Within r²SCAN+rVV10, orthorhombic As₂La₅Si₂ (Cmce, #64) is found to have a d_NN(Si–Si) of 2.53 Å and a nearest-neighbour bond length d(La–As) of 3.10 Å.

Within r²SCAN shifted to the HSE06 gap, monoclinic MgO₂₁P₆Ta₂ (P2₁/c, #14) is found to have a refractive index n_a at 589 nm of 1.69, a refractive index along the b axis at 589 nm of 1.70 and a refractive index at 589 nm normal to the ab plane of 1.73.

Within hybrid DFT (HSE06), monoclinic C₂S₃TeY₆ (C2/m, #12) is found to have a theoretical band gap E_g of 0.0 eV.

cubic Cl₆Fr₂NaV (Fm3̄m, #225) was studied in r²SCAN+U+rVV10, where its vanadium site moment equals 1.76 Bohr magnetons.

orthorhombic Al₂PtZn (Cmcm, #63) was studied in DFT (r2SCAN), where its nearest-neighbour bond length d(Pt–Al) equals 2.56 Å and its nearest-neighbour bond length d(Pt–Zn) equals 2.64 Å.

triclinic Ag₂BaS₃SeSn (P1, #1) was studied in r²SCAN+rVV10, where its stiffness coefficient c44 equals 17.4 GPa, its stiffness coefficient c55 equals 16.1 GPa, its stiffness coefficient c66 equals 19.2 GPa, its stiffness coefficient c14 equals 4.8 GPa, its stiffness coefficient c15 equals -6.7 GPa and its stiffness coefficient c16 equals -7.0 GPa.

rhombohedral AgF₆Os (R3̄, #148) was studied in hybrid DFT (HSE06), where its theoretical direct gap E_g^dir equals 3.02 eV.

tetragonal Cr₃P (I4̄, #82) was studied in DFT (r2SCAN), where its slope of ln(magnetic moment) vs. ln(volume) equals 1.70 and its incompressibility K equals 108 GPa.

hexagonal FeNiP (P6̄2m, #189) was studied in DFT (r2SCAN), where its average Fe Bader charge equals 0.70 e, its average Ni Bader charge equals 0.02 e and its average P Bader charge equals -0.73 e.

Within DFT (r2SCAN), trigonal Au₃MgSc₂ (P3̄m1, #164) is found to have a hyperbolic bandwidth of 0.00 eV and a mean imaginary part of the interband dielectric function from 800 to 2500 nm of 29.

Within DFT (r2SCAN), triclinic Ca₁₀InNb₅O₂₄ (P1, #1) is found to have a main component V_zz of the EFG tensor at In of -2.41 ×10²¹ V/m², a quadrupole asymmetry parameter for indium of 0.66, an In quadrupolar coupling constant C_Q (absolute value) of 44.9 MHz and a highest In NQR frequency of 7.22 MHz.

Within DFT (r2SCAN), tetragonal FePt₃Si₄Zr₂ (P4̄m2, #115) is found to have a volume of 16 Å^3/atom.